Calculated properties

Mg2SnSiO6 (R3) | GGA-PBE | ΔEf -2.4 eV atom⁻¹
Ba2CaTi3O9 (Cmm2) | MACE-MPA-0 (machine-learned potential) | atomic volume 13 A^3/atom